{"formula": "B1 lead sulfide", "case": "Ir_Pb, 6.25% Ir", "xc": "RS-DDH", "remark": "doubtful", "total spin moment per cell [Bohr magnetons]": 1, "highest spin moment of any atom [Bohr magnetons]": 0.298}
{"formula": "ScBi2InO6", "sg": "R3", "case": "Pb_Bi (site 2 of 2), 1 in 8", "xc": "AM05", "total spin moment per cell [Bohr magnetons]": 0.999, "highest spin moment of any atom [Bohr magnetons]": 0.189}